Compound; Symmetry; System; Method; Volume per atom [Å3/atom]
SnGe2C; No. 156; -; r²SCAN+rVV10; 21
AgCuHgGeSe4; No. 39; -; DFT-PBEsol; 24
Hg3BiI3; No. 6; -1.5% uniaxial strain along [010]; DFT (r2SCAN); 41
Ag5PdAl9; No. 146; +1.2% biaxial strain in the (10-10) plane; DFT (r2SCAN); 18